DFT results

At the r²SCAN ΔSCF on r²SCAN+rVV10 geometries level, a surface Al atom (bonded to 5 O; 0.6 Å below the adsorbate-free surface's top heavy atom) beside reacted ZnEt2 (split into C2H5Zn (on O) and C2H5 (on Al)) on bare α-Al2O3 (0001) substrate (surface concentration Γ = 0.73 nm⁻²) (remark: its lab check passed, but had no case like this; its calibration, in a metal, may not carry over; other products may be lower) shows an Al 2p3/2 core-electron binding energy (CEBE) from the adsorbate-free substrate's vacuum level on a scale anchored to one measured line of 78.57 eV.